Computed values

[DFT (PBEsol)] BiSbSe2Te, chlorine-on-tellurium substitution (Cl(Te)) in a sheet, 1 of 7 replaced: ΔE_sub = -0.6 eV
[DFT (PBEsol)] Zr2N (space group P4_2/mnm), carbon-on-nitrogen substitution (C(N)), 1 of 8 replaced: ΔE_sub = 2.2 eV
[revPBE] SnSi2O6 (space group C2), P substituting for O (site 2 of 3), 1 in 24 (remark: doubtful: it includes the strain energy of another functional's geometry): ΔE_sub = 5.4 eV
[MACE-MPA-0 (machine-learned potential)] Cr3TaCN3 (space group P3m1), phosphorus-on-carbon substitution (P(C)), 1 of 4 replaced: ΔE_sub = -0.1 eV